DFT results

gas-phase dissociative ionization e⁻ + tBuCOOH → tBu + HOCO⁺ + 2 e⁻, parent molecule: pivalic acid; PBE0-D3(BJ)//ωB97X-D3(BJ); Eth (thermochemical, 0 K) 11.73 eV